Simulation summary

metal-ferroelectric-metal stack of (001)-oriented Pca2_1 ZrO2 and Ni-terminated NiSi2(001) at zero bias, 8 cation planes thick, fluorite-type NiSi2 strained to fit the film, abrupt single-domain model, polarization counted from cubic fluorite; PBEsol in Quantum ESPRESSO on r²SCAN+rVV10 geometries (remark: not checked against measurements; the electrode is strained by up to 5.8%); out-of-plane electric field in the film (negative if it opposes the polarization): 3.4 MV/cm
TaC/ZnO/TaC stack in short circuit ((0001)-oriented wurtzite film, Ta-terminated (111) electrodes), 8 cation planes thick, rock-salt TaC strained to fit the film, single domain; LDA on r²SCAN+rVV10 geometries (remark: not checked against measurements; an interface reacted; sensitive to the k-mesh; carriers spilled into the film in r2SCAN+rVV10, so barriers and fields reflect a pinned band edge, not the interface); out-of-plane electric field in the film (negative if it opposes the polarization): 4.2 MV/cm
wurtzite Al0.67Sc0.33N(0001) capacitor with short-circuited Mo(110) electrodes, 8 cation planes thick, ordered alloy with zigzag chains of the rarer cation, bcc Mo strained to fit the film, abrupt single-domain model, with Al in place of the metal of the electrode's first plane at its top interface, polarized toward the top interface; r²SCAN+rVV10 (remark: not checked against measurements; an electrode reconstructed); out-of-plane electric field in the film (negative if it opposes the polarization): 1.9 MV/cm
a shorted capacitor of polar (Pca21) HfO2 (001) between W(110) electrodes, 8 cation planes thick, bcc W strained to fit the film, abrupt single-domain model, polarization counted from cubic fluorite, with 1/2 N added for each outermost cation at its top interface, polarized toward the top interface; PBEsol on r²SCAN+rVV10 geometries (remark: not checked against measurements); out-of-plane electric field in the film (negative if it opposes the polarization): 1.1 MV/cm
a shorted capacitor of wurtzite Al0.86B0.14N (0001) between Ru(0001) electrodes, 8 cation planes thick, ordered alloy with zigzag chains of the rarer cation, hcp Ru strained to fit the film, single domain; PBEsol on r²SCAN+rVV10 geometries (remark: not checked against measurements; an interface reacted); out-of-plane electric field in the film (negative if it opposes the polarization): 3.7 MV/cm
zero-bias (short-circuit) FE-ZrO2(001) (Pca2_1) capacitor with two SrO-terminated SrVO3(001) contacts, 8 cation planes thick, cubic perovskite SrVO3 strained to fit the film, abrupt single-domain model, polarization counted from cubic fluorite; LDA on r²SCAN+rVV10 geometries (remark: not checked against measurements; the electrode is strained by up to 6.3%; sensitive to spin); out-of-plane electric field in the film (negative if it opposes the polarization): 3.3 MV/cm
short-circuited metal-ferroelectric-metal capacitor with (001)-oriented Pca21 Hf0.5Zr0.5O2 and TaC(110) electrodes, 8 cation planes thick, ordered alloy, rock-salt TaC strained to fit the film, abrupt single-domain model, polarization counted from cubic fluorite; TASK on r²SCAN+rVV10 geometries (remark: not checked against measurements); out-of-plane electric field in the film (negative if it opposes the polarization): -7.1 MV/cm
shorted metal-ferroelectric-metal structure of Pca2_1 HfO2(001) with Mo(110) as top and bottom electrodes, 8 cation planes thick, bcc Mo strained to fit the film, abrupt single-domain model, polarization counted from cubic fluorite, with 1/2 O removed for each outermost cation at its top interface, polarized toward the top interface; PBEsol on r²SCAN+rVV10 geometries (remark: not checked against measurements); out-of-plane electric field in the film (negative if it opposes the polarization): -3.8 MV/cm
a shorted capacitor of polar (Pca21) Hf0.5Zr0.5O2 (001) between W(110) electrodes, 8 cation planes thick, ordered alloy, bcc W strained to fit the film, abrupt single-domain model, polarization counted from cubic fluorite, with V in place of all the outermost cations and 1/2 O added for each outermost cation at its top interface, polarized toward the top interface; r²SCAN+rVV10 (remark: not checked against measurements; sensitive to spin); out-of-plane electric field in the film (negative if it opposes the polarization): 5.2 MV/cm
short-circuited VN(111)/HfO2(001)/VN(111) capacitor with a polar Pca2_1 film and N-terminated electrodes, 8 cation planes thick, rock-salt VN strained to fit the film, abrupt single-domain model, polarization counted from cubic fluorite; PBEsol on r²SCAN+rVV10 geometries (remark: not checked against measurements; an electrode reconstructed); out-of-plane electric field in the film (negative if it opposes the polarization): 11.2 MV/cm
short-circuited Ru/wz-Al0.67Sc0.33N/Ru heterostructure with all layers (0001)-oriented, 8 cation planes thick, ordered alloy with zigzag chains of the rarer cation, hcp Ru strained to fit the film, abrupt single-domain model, with 1/3 N removed for each outermost cation at its top interface, polarized away from the top interface; r²SCAN+rVV10 (remark: not checked against measurements); out-of-plane electric field in the film (negative if it opposes the polarization): 2.4 MV/cm
wurtzite ZnO(0001) capacitor with short-circuited Ni(111) electrodes, 8 cation planes thick, fcc Ni strained to fit the film, abrupt single-domain model; LDA on r²SCAN+rVV10 geometries (remark: not checked against measurements; a band edge is near the Fermi level in r2SCAN+rVV10, so carriers may spill into the film); out-of-plane electric field in the film (negative if it opposes the polarization): 3.6 MV/cm
shorted ferroelectric capacitor with P4mm KNbO3(001) meeting the terminal Co plane of CoAl(001) at both interfaces, 16 cation planes thick, ending in NbO2 below and KO above, CsCl-type CoAl strained to fit the film, abrupt single-domain model, polarized toward the top interface; r²SCAN+rVV10 (remark: not checked against measurements; carriers spilled into the film in r2SCAN+rVV10, so barriers and fields reflect a pinned band edge, not the interface); out-of-plane electric field in the film (negative if it opposes the polarization): -2.0 MV/cm
short-circuited metal-ferroelectric-metal capacitor with (001)-oriented Pca21 Hf0.5Zr0.5O2 and RuAl(110) electrodes, 8 cation planes thick, ordered alloy, CsCl-type RuAl strained to fit the film, abrupt single-domain model, polarization counted from cubic fluorite, with 1/2 F added for each outermost cation at its top interface, polarized toward the top interface; PBEsol on r²SCAN+rVV10 geometries (remark: not checked against measurements); out-of-plane electric field in the film (negative if it opposes the polarization): 2.4 MV/cm
metal-ferroelectric-metal stack of (001)-oriented Pca2_1 Hf0.5Zr0.5O2 and Si-terminated CoSi2(001) at zero bias, 8 cation planes thick, ordered alloy, fluorite-type CoSi2 strained to fit the film, abrupt single-domain model, polarization counted from cubic fluorite, with 1/2 O removed and 1/2 F added for each outermost cation at its top interface, polarized away from the top interface; TASK on r²SCAN+rVV10 geometries (remark: not checked against measurements; the electrode is strained by up to 5.1%); out-of-plane electric field in the film (negative if it opposes the polarization): 2.1 MV/cm
zero-bias (short-circuit) FE-ZrO2(001) (Pca2_1) capacitor with two LaO-terminated LaNiO3(001) contacts, 8 cation planes thick, cubic perovskite LaNiO3 strained to fit the film, abrupt single-domain model, polarization counted from cubic fluorite; PBEsol on r²SCAN+rVV10 geometries (remark: not checked against measurements; the electrode is strained by up to 5.7%; an electrode reconstructed); out-of-plane electric field in the film (negative if it opposes the polarization): -1.9 MV/cm
short-circuited Cu(001)/PbZr0.5Ti0.5O3(001)/Cu(001) capacitor with a tetragonal P4mm film, 16 cation planes thick, ending in (Zr,Ti)O2 below and PbO above, ordered alloy, fcc Cu strained to fit the film, single domain, polarized toward the top interface; RPBE on r²SCAN+rVV10 geometries (remark: not checked against measurements); out-of-plane electric field in the film (negative if it opposes the polarization): -1.4 MV/cm
a shorted capacitor of wurtzite AlN (0001) between Pt(111) electrodes, 8 cation planes thick, fcc Pt strained to fit the film, single domain, with 1/3 F added for each outermost cation at its top interface, polarized away from the top interface; RPBE on r²SCAN+rVV10 geometries (remark: not checked against measurements; an interface reacted); out-of-plane electric field in the film (negative if it opposes the polarization): 2.5 MV/cm
short-circuited TiN(111)/Hf0.5Zr0.5O2(001)/TiN(111) capacitor with a polar Pca2_1 film and Ti-terminated electrodes, 8 cation planes thick, ordered alloy, rock-salt TiN strained to fit the film, abrupt single-domain model, polarization counted from cubic fluorite, with 1/6 O added for each outermost cation at its top interface, polarized toward the top interface; r²SCAN+rVV10 (remark: not checked against measurements; sensitive to spin); out-of-plane electric field in the film (negative if it opposes the polarization): -1.3 MV/cm
Pca2_1 HfO2(111) ferroelectric capacitor with Pd(111) electrodes under short-circuit boundary conditions, 6 cation planes thick, fcc Pd strained to fit the film, abrupt single-domain model, polarization counted from cubic fluorite; r²SCAN+rVV10 (remark: not checked against measurements); out-of-plane electric field in the film (negative if it opposes the polarization): -1.2 MV/cm
short-circuited TiN(111)/HfO2(001)/TiN(111) capacitor with a polar Pca2_1 film and Ti-terminated electrodes, 8 cation planes thick, rock-salt TiN strained to fit the film, abrupt single-domain model, polarization counted from cubic fluorite, with 1/2 F added for each outermost cation at its top interface, polarized away from the top interface; PBEsol on r²SCAN+rVV10 geometries (remark: not checked against measurements); out-of-plane electric field in the film (negative if it opposes the polarization): -0.2 MV/cm
wurtzite Al0.67Sc0.33N(0001) capacitor with short-circuited Pd(110) electrodes, 8 cation planes thick, ordered alloy with zigzag chains of the rarer cation, fcc Pd strained to fit the film, abrupt single-domain model; r²SCAN+rVV10 (remark: not checked against measurements; the electrode is strained by up to 5.6%; an electrode reconstructed); out-of-plane electric field in the film (negative if it opposes the polarization): -4.5 MV/cm
short-circuited RuO2(100)/Hf0.5Zr0.5O2(001)/RuO2(100) capacitor with a polar Pca2_1 film and O-terminated electrodes, 8 cation planes thick, ordered alloy, rutile RuO2 strained to fit the film, abrupt single-domain model, polarization counted from cubic fluorite, with 1/2 O added and 1/2 H added for each outermost cation at its top interface, polarized toward the top interface; r²SCAN+rVV10 (remark: not checked against measurements; sensitive to spin); out-of-plane electric field in the film (negative if it opposes the polarization): 0.8 MV/cm
shorted metal-ferroelectric-metal structure of Pca2_1 HfO2(001) with Nb(110) as top and bottom electrodes, 8 cation planes thick, bcc Nb strained to fit the film, abrupt single-domain model, polarization counted from cubic fluorite; LDA on r²SCAN+rVV10 geometries (remark: not checked against measurements); out-of-plane electric field in the film (negative if it opposes the polarization): 2.7 MV/cm